Calculated properties

[BEEF-vdW] Sr3Mg3SeTeS4 in C2: hole mass (harmonic mean over directions) = 0.714 m_e
[rev-vdW-DF2] ordered Ga0.5Al0.5Se in #187, -2% biaxial strain parallel to (0001): hole mass (harmonic mean over directions) = 0.341 m_e, median energy of the optical transitions = 4.728 eV, energy relative to the unstrained cell = 7.388 meV/atom, mean in-plane stress, positive in tension = -2.356 GPa
[DFT-LDA] K2PbTa2O7 in #139: bulk modulus = 124 GPa
[r2SCAN meta-GGA] ordered BaMg0.75Zn0.25 in #123: lattice constant a = 4.249 Å, lattice constant c = 17.58 Å, density = 3.596 g/cm³, mean distance to the nearest neighbour = 3.691 Å
[DFT (PBEsol)] GdBi2O4Cl in P4/mmm, -3% biaxial strain in the (001) plane, other dimensions held: mean distance to the nearest neighbour = 2.347 Å, shortest distance from Bi to its first shell of neighbours = 2.196 Å, longest distance from Bi to its first shell of neighbours = 2.196 Å
[DFT-LDA] C14H24N2NiO15P4 in #15, under 1.5 GPa pressure: net magnetic moment = 0.03 μB/atom
[DFT (PBEsol)] AgCu2Sn4 in #166: density of states within about 0.2 eV of the Fermi level = 0.402 states/eV per atom
[PET-OMAD-S (machine-learned potential)] YAu4Li2 in I4/mmm: volume = 17.7 Å³/atom
[SevenNet-l3i5 (machine-learned potential)] TaV3B4 in P-1: transverse speed of sound in a polycrystal = 4.362 km/s, elastic Debye temperature = 675.6 K
[SOGGA] ScSe3 in #63 (remark: doubtful: it includes the strain energy of another functional's geometry): formation energy = -1.07 eV/atom
[evGW0@r²SCAN] C4H4I2 in #2: computed band gap = 5.18 eV
[DFT (PBEsol)] Pd2Se3 in #148: volume = 19.8 Å³/atom
[r2SCAN meta-GGA] ordered ScTe0.75Se0.25 in #65, -2.4% [100] uniaxial strain: lattice constant a = 8.011 Å, lattice constant b = 11.62 Å, lattice constant c = 4.149 Å, density = 5.517 g/cm³, mean distance to the nearest neighbour = 2.788 Å, shortest distance from Sc to its first shell of neighbours = 2.675 Å
[r2SCAN meta-GGA] HfTaW6S12Se4 in #44: density of states within about 0.4 eV of the Fermi level = 0.163 states/eV per atom
[DFT (PBEsol)] Mn6ZnSn in P-6m2 (remark: not the ground state): volume = 12.2 Å³/atom
[DFT (PBEsol)] SnO2 in #14 (remark: doubtful): mean electronic relative permittivity = 4.979, long-wavelength refractive index (mean over directions) = 2.232; vs experiment: SnO2 (P42/mnm): refractive index = 2 (mean index); SnO2 (rutile, P42/mnm): electronic permittivity = 4
[MACE-MPA-0 (machine-learned potential)] Ca3Hg3As2Sb in #189: volume = 26.4 Å³/atom
[GW (G₀W₀@r²SCAN)] C8H26Al2N4 in #2, under 6 GPa pressure: computed smallest direct gap = 6.323 eV
[SevenNet-0+D3(BJ) (machine-learned potential)] C8H2F4O4 in #12 (remark: doubtful: it relaxed to a cell whose proportions differ from the given one's by over 8%): lowest optical phonon at the zone centre (negative if imaginary) = -38.29 cm⁻¹
[rev-vdW-DF2] ReSSe in R3m: volume = 18.7 Å³/atom
[HSE12s] ReCu2Zn in P4/mmm: density of states within about 0.4 eV of the Fermi level = 0.317 states/eV per atom
[r2SCAN meta-GGA] KTlCa2Br6 in #146: formation energy = -2.09 eV/atom
[HSE06 hybrid DFT] MnTe2 in #64, -1.6% biaxial strain parallel to (001): computed band gap = 0.00 eV
[PBEsol+DMFT] MnIrCoGe in #216: largest lasting moment of a d shell in the paramagnet = 3.595 μB, largest instantaneous moment of a d shell = 3.747 μB